| Formula | Case | Method | Remark | Si-29 contact hyperfine constant [MHz] | ²⁹Si anisotropic hyperfine parameter b (with A∥ = a + 2b) [MHz] |
|---|---|---|---|---|---|
| 3C-silicon carbide | Pt_Si, 3C polytype, charge +1, spin 1/2, about C1 symmetry, nucleus: Si with 4 C at 1.88 Å, 3.1 Å from the atom with the most spin | DD-PBE0 on HSE06 geometries | the isotropic part lacks core polarization | 11.9 | 0.26 |
| c-silicon | V_Si-Li_i pair, charge +1, spin 1, about C3v symmetry, nucleus: Si with 3 Si at 2.32 to 2.35 Å and 1 Li at 2.48 Å, with the most spin, mean of 3 alike | r2SCAN on HSE06 geometries | the isotropic part lacks core polarization | -55.2 | -22.3 |